Computed values

r²SCAN+rVV10 gives Et2O adsorbed on hydroxylated α-Al2O3(0001), with 15.3 bridging OH per nm² (coverage 0.73 per nm², intact) a shortest hydrogen bond (O-H···O, from the surface's H to the acceptor) of 1.94 Å, a largest change in C-O bond length on adsorption of 0.019 Å and a largest change in C-H bond length on adsorption of -0.011 Å.
DFT (PBEsol) gives wurtzite GaN with B on 8.33% of the cation sites ((0001) film at +2% biaxial strain, one quasi-random Ga44B4N48 cell) (remark: the same calculation in r2SCAN+rVV10 missed its lab check) an optical permittivity perpendicular to c of 6.03 and an optical permittivity along c of 6.04.
r²SCAN+rVV10 gives strontium substituting for aluminum at the 180-degree domain wall on (11-20) in wurtzite AlN (armchair-oriented inversion boundary, net defect charge -1 e, 107 Å² of interface per defect) (remark: not checked against measurements; a deeper place may be missing; uncorrected for its images' field, which can attract the wall) a binding energy to the wall (positive if they attract) of 0.063 eV.
ωB97M-V without VV10//ωB97X-D3(BJ) gives gaseous Zr(OMe)4 (name: tetramethoxozirconium) a dipole moment of 0.01 D.
PBE0-D3(BJ) predicts that the gas-phase reaction SiMe2Cl2 + H2O → SiMeCl2(OH) + CH4 has a magnitude of the transition state's imaginary frequency of 1174 cm-1, a O-H distance in the transition state (breaking bond) of 1.280 Å, a Si-C distance in the transition state (breaking bond) of 2.173 Å, a C-H distance in the transition state (forming bond) of 1.311 Å and a Si-O distance in the transition state (forming bond) of 1.847 Å.
r2SCAN meta-GGA predicts that a Ti atom occupying a Nb lattice site (Ti_Nb) in tetragonal Al3Nb in I4/mmm, No. 139 (tetragonal D0_22-ordered, space group I4/mmm (No. 139)) (remark: not checked against measurements) has a formation energy relative to that of Ti's most stable site (extreme Al-rich limit, where a native defect costs no energy) of 0.00 eV, a formation energy relative to that of Ti's most stable site (extreme Nb-rich limit, where a native defect costs no energy) of 1.05 eV and a formation energy relative to that of Ti's most stable site (chemical potentials midway between their two extremes) of 0.00 eV.
r2SCAN meta-GGA predicts that an O atom (bonded to 1 In, 1 Ga and 1 Zn; 3.47 Å from the defect) at interstitial H (charge -1; as a hydroxyl; nearest metals Zn at 2.4 Å, Zn at 2.6 Å, In at 2.8 Å, In at 2.8 Å and In at 2.9 Å) in amorphous InGaZnO4 (remark: such values missed their lab check; a learned potential made the glass; it may ionize in a larger cell; metals trap two of the electrons, and in HSE06 such forms are almost never as stable as charge +1) has a quadrupole coupling C_Q of ¹⁷O of 5.20 MHz and a field-gradient asymmetry η of 0.89.
harmonic transition-state theory on RPBE//rev-vdW-DF2 predicts that SiH3Br* → SiH3* + Br* on the Si-terminated (10-11) surface of hexagonal MoSi2 (remark: the saddle is mainly another motion than the bond's breaking; further bonds break past the saddle) has a log10 of the reaction probability per collision from the gas (300 °C) of -8.0.
LAK on r²SCAN geometries predicts that a Zn atom (bonded to 4 O; 3.95 Å from the defect) at interstitial H (charge -1; as H on metal; nearest metals In at 1.9 Å, In at 2.0 Å, Zn at 3.1 Å, Zn at 3.3 Å and Zn at 3.5 Å) in amorphous In-Ga-Zn-O (In:Ga:Zn = 2:1:2) (remark: such values missed their lab check; a learned potential made the glass; usually not the lowest form at this charge; includes a lasting rearrangement of the glass; the sign means little, as η is near 1) has a quadrupole coupling C_Q of ⁶⁷Zn of 17.1 MHz.
r2SCAN meta-GGA gives a Ga atom (bonded to 4 O; to 5 O without the defect; 2.19 Å from the defect) at an O vacancy holding one H (charge -1; as H on metal; the missing O was bonded to 4 Ga; nearest metals Ga at 1.9 Å, Ga at 2.1 Å, Ga at 2.2 Å, Ga at 2.3 Å and Ga at 3.2 Å) in Ga2O3 (amorphous) (remark: not checked against measurements; a learned potential made the glass; metals trap two of the electrons, and in HSE06 such forms are almost never as stable as charge +1; without the cell's charged background, about 0.2 eV higher per unit of positive charge; with the core hole its sign may differ) an initial-state Ga 1s binding-energy shift (relative to its element's mean in the defect-free film) of 0.11 eV and an initial-state Ga 1s binding-energy shift (relative to the same atom without the defect) of 0.03 eV.
RPBE ΔSCF on r²SCAN+rVV10 geometries predicts that an F atom (bonded to B, and to Al of the surface) of intact adsorbed BF3 on clean RuAl(110) (areal coverage of 1.00 per square nanometer) (remark: not checked against measurements) has a core-level F 1s binding-energy shift (relative to F bonded to B in gaseous BF3, after adding the adsorbate-free surface's work function) of -4.25 eV.
dielectric-dependent r²SCAN hybrid on r²SCAN geometries predicts that the perfect basal screw dislocation in GaN in P63mc (Burgers vector 1/3⟨11-20⟩, line along ⟨11-20⟩, core structure: shuffle set, in the middle of a six-membered ring, dipole array with cores 16 Å apart) (remark: the same calculation in HSE06 missed its lab check) has a highest filled level above the bulk valence band (with a bulk gap of 3.7 eV) of 0.16 eV and a lowest empty level above the bulk valence band (with a bulk gap of 3.7 eV) of 3.46 eV.
rev-vdW-DF2//r²SCAN+rVV10 predicts that the reaction OH(surface) + HCl(g) → Cl(surface) + H2O(g) on Si(100)-(2×1) with mixed OH/H termination (one OH and one H on every dimer, all OH on a common side of the row) in which 1.7 OH/nm² have been swapped for Cl (simulation cell with a 1.18 nm² cross-section parallel to the surface) (remark: r2SCAN+rVV10 missed its lab check on metals) has a mean reaction energy (from zero up to this coverage) of -0.23 eV and a mean reaction energy (from 0.8 per nm² up to this coverage) of -0.24 eV.
optB88-vdW//rev-vdW-DF2 gives the reaction Mo(NH)F2* → MoF2* + NH* on Mo/N-terminated β-Mo2N(001) (remark: the same calculation in rev-vdW-DF2 missed its lab check) an activation barrier from the adsorbed reactant of 1.17 eV.
rev-vdW-DF2 predicts that SiHF2(ads) on Si-terminated TiSi2(111), C54 phase has a shortest bond from adsorbate Si to surface Ti of 2.67 Å, a shortest bond from adsorbate Si to surface Si of 2.82 Å, a longest F-Si bond length within the adsorbate of 1.64 Å and a Si-H bond length within the adsorbate of 1.50 Å.
CCSD(T)//PBE0-D3(BJ) gives the gas-phase reaction Hf(OMe)4(PMe3) → Hf(OMe)4 + PMe3 (remark: not checked against measurements) a bond dissociation enthalpy at 298 K of 45.1 kJ/mol.
rev-vdW-DF2//r²SCAN+rVV10 predicts that the reaction HCl(g) → Cl(surface) + 1/2 H2(g) on initially bare Ag(100), after adsorbing 18.1 Cl per nm² (1.33 nm² cell) (remark: r2SCAN+rVV10 missed its lab check; a rebuilt layer, which a real surface needn't reach) has a mean reaction energy (from zero up to this coverage) of -0.38 eV.
HSE06 hybrid DFT gives W at an interstitial site (W_i) in 4H-SiC (lowest formation energy configuration for each q) (remark: not checked against measurements) a relaxation volume (charge +1, Fermi level at the valence band top) of 15.0 Å³, a relaxation volume (charge +1, Fermi level at the conduction band bottom) of 15.4 Å³, a slope of the formation energy with tensile biaxial strain in the (001) plane (charge +1, Fermi level at the valence band top) of -537 meV/% and a slope of the formation energy with tensile strain under uniaxial stress along [100] (charge +1, Fermi level at the valence band top) of -212 meV/%.
TASK predicts that H interstitial near the amorphous HfO2/amorphous In3GaZn2O8 interface (on the a-In3GaZn2O8 side, 6.3 Å from interface 1, bonds: 1 O at charge +1, 2 In at charge -1) (remark: one site in one model; a metastable level in HSE06; the glass itself may hold the carrier; its depth differs with its charge; the same calculation in HSE06 missed its lab check) has a transition level above valence band of amorphous In3GaZn2O8 (0/-1) of 0.52 eV.
HSE06 hybrid DFT predicts that a Si vacancy (V_Si) in α-quartz SiO2 in P3221, No. 154 (charge -1, spin 1/2, about C1 symmetry, nucleus: O with 1 Si at 1.64 Å, with the most spin) (remark: this charge is never the stable one) has a principal ¹⁷O hyperfine value (smallest in size) of 91.3 MHz, a principal ¹⁷O hyperfine value (middle in size) of 93.7 MHz, a principal ¹⁷O hyperfine value (largest in size) of -303 MHz and a core-polarization part of the isotropic ¹⁷O hyperfine coupling of 110 MHz.
ωB97M-V//ωB97X-D3(BJ) gives the precursor complex for gas-phase conversion of Si(CH3)3(OCH3) and Si(O)(OSiH3)3 into Si(CH2)(CH3)2(OCH3) and Si(OH)(OSiH3)3 (doublet; second reactant: a molecular model of a non-bridging oxygen, which is an Si-O radical; surface modeled: silica) (remark: not checked against measurements) an enthalpy at 298 K relative to the separated reactants of -42.4 kJ/mol.
harmonic transition-state theory on optB88-vdW//rev-vdW-DF2 gives the reaction (Cp)* → cyclo[CCHCHCHCH]* + H* on Rh(111) precovered with 3.0 I per nm² (1.01 nm² of surface per periodic cell) (remark: the same calculation in rev-vdW-DF2 missed its lab check on clean surfaces' barriers) a log10 of the forward rate constant in s⁻¹ (200 °C) of 1.3, a log10 of the forward rate constant in s⁻¹ (300 °C) of 3.4, a log10 of the forward rate constant in s⁻¹ (400 °C) of 4.9 and a log10 of the backward rate constant in s⁻¹ (300 °C, per site at unit coverages) of 8.9.
LAK ΔSCF on r²SCAN geometries gives an In atom (neighbours O at 2.06, 2.17, 2.20 and 2.44 Å; H at 1.75 Å; nearest metal Zn at 3.07 Å; 1.75 Å from the defect) at an O vacancy holding two H (charge 0; as two H on metals; the missing O was bonded to 1 In and 3 Zn; nearest metals Zn at 1.9 Å, Zn at 2.1 Å, In at 2.1 Å, Zn at 2.8 Å and Zn at 3.3 Å) in amorphous In-Ga-Zn-O (In:Ga:Zn = 3:1:1) (remark: not checked against measurements; a learned potential made the glass) a core-level In 3d binding-energy shift (relative to its element's mean in the defect-free film) of 0.27 eV.
r²SCAN-D4/SMD//B3LYP-D4 predicts that the aqueous cleavage of the Ge-Si bond of GeH-Si at a corner of a ten-atom cage cut from silicon and capped with H, as on a (111) face, with Si elsewhere (a cluster model of SiGe) by water (3 additional explicit water molecules, pure water, direct pathway without an adduct, not the lowest path found) (remark: this method missed its lab check; ωB97M-V's barriers for Ge and SiGe are far above those from measured etch rates) has a Gibbs energy barrier at 25 °C (largest rise from the reactants or any minimum reached first) of 195.2 kJ/mol.
harmonic transition-state theory on rev-vdW-DF2 predicts that the reaction Al(Me-amd)Cl2* → Al(Me-amd)Cl* + Cl* on Al-terminated θ-CuAl2(001) (Me-amd: N,N'-dimethylacetamidinate) (remark: this method missed its lab check on barriers) has a log10 of the forward rate constant in s⁻¹ (200 °C) of 8.8, a log10 of the forward rate constant in s⁻¹ (300 °C) of 9.6, a log10 of the forward rate constant in s⁻¹ (400 °C) of 10.1, a log10 of the backward rate constant in s⁻¹ (300 °C, per site at unit coverages) of 9.0 and a log10 of the reaction probability per collision from the gas (300 °C) of 0.0.
ωB97M-V//ωB97X-D3(BJ) gives the gas-phase dissociative ionization e⁻ + Si(OMe)3(OEt) → Si(OMe)3 + OEt⁺ (rearranged) + 2 e⁻ (remark: not checked against measurements) a thermochemical threshold energy at 0 K of 11.62 eV.
optB88-vdW//rev-vdW-DF2 predicts that the reaction Mo(CH2CHCH2)Cp(CO)2(g) + 9 O2(g) → Mo(s) + 10 CO2(g) + 5 H2(g) (remark: this method missed its lab check, putting depositions too far uphill) has an electronic reaction energy of -36.43 eV, a reaction free energy with each gas at 1 bar (200 °C) of -39.58 eV, a reaction free energy with each gas at 1 bar (300 °C) of -40.12 eV and a reaction free energy with each gas at 1 bar (400 °C) of -40.66 eV.
r2SCAN meta-GGA gives a Zn atom (with a share of the trapped electrons; neighbours O at 2.00, 2.01 and 2.04 Å; nearest metal Zn at 2.59 Å; 1.8 Å from the defect) at an O vacancy (charge 0; the missing O was bonded to 1 In and 3 Zn; nearest metals Zn at 1.4 Å, Zn at 1.8 Å, Zn at 1.9 Å, In at 2.3 Å and Zn at 3.0 Å) in amorphous In-Zn oxide (In:Zn = 1:1) (remark: such values missed their lab check; a learned potential made the glass) a quadrupole coupling C_Q of ⁶⁷Zn of 19.0 MHz and a field-gradient asymmetry η of 0.57.
PBE0-D3(BJ) gives the gas-phase reaction (CH3)2NNH2 → CH3NCH2 + NH3 (remark: the same calculation in ωB97M-V missed its lab check on main-group barriers) an activation enthalpy at 298 K (one step) of 287.9 kJ/mol and an activation entropy at 298 K and 1 bar (one step) of -1 J/(mol K).
RPBE//r²SCAN+rVV10 predicts that the removal of one surface atom as AlCl3(g) on initially bare AlN(10-10), after replacing 2.2 N per nm² by 3 Cl each (0.93 nm² cell) (remark: not checked against measurements; an upper bound) has a removal energy (at the easiest site found, with any ligands taken from the surface) of 3.49 eV.
ωB97X-D3(BJ) gives gaseous Si(NMe2)(OMe)2⁺ (singlet, cation of: (dimethylamido)dimethoxosilicon) a zero-point energy of 4.667 eV.
r²SCAN+rVV10 predicts that pseudomorphic Pt on single-layer MoS2 (3-monolayer film) has a work function of 5.22 eV, a shortest distance from the first layer to substrate S of 2.32 Å, a Bader charge per atom of the first layer of -0.02 e, a magnitude of the top layer's Hirshfeld spin moment per atom of 0.00 μB and a top layer's d-band centre relative to the Fermi level of -2.07 eV.